Calculated properties

Q: What does hybrid DFT (HSE06) give for YAgS$_{2}$ (#160)?
A: The calculated smallest direct gap is 3.36 eV and the calculated band gap with SOC is 2.58 eV.

Task: estimate the hybrid DFT (HSE06) result for Cs$_{2}$TiW$_{3}$O$_{12}$ (#166).
Answer: calculated smallest direct gap 3.97 eV

Task: estimate the hybrid DFT (HSE06) result for δ-SrSiO$_{3}$.
Answer: calculated smallest direct gap 6.27 eV

Task: estimate the hybrid DFT (HSE06) result for Zn$_{2}$Si$_{2}$SbAs$_{3}$ (#5).
Answer: calculated smallest direct gap 1.38 eV

Task: estimate the hybrid DFT (HSE06) result for CdGaPS (#160).
Answer: calculated smallest direct gap 2.10 eV, calculated band gap with SOC 2.07 eV, volumetric mass density 4.50 g/cc and formation energy ΔE$_{cp}$ relative to the most competing phases 41 meV atom⁻¹

Task: estimate the hybrid DFT (HSE06) result for RbBi$_{2}$Br$_{7}$ (#2).
Answer: calculated smallest direct gap 3.74 eV

Task: estimate the r2SCANh result for half-Heusler ScPtSb (#216).
Answer: calculated smallest direct gap 1.54 eV, calculated band gap with SOC 0.95 eV, volumetric mass density 9.44 g/cc and formation energy ΔE$_{cp}$ relative to the most competing phases -296 meV atom⁻¹

Task: estimate the HSE06+D3 result for Li$_{2}$ZnSnTe$_{4}$ (#121).
Answer: calculated smallest direct gap 1.53 eV, calculated band gap with SOC 1.15 eV, volumetric mass density 5.08 g/cc and formation energy ΔE$_{cp}$ relative to the most competing phases 37 meV atom⁻¹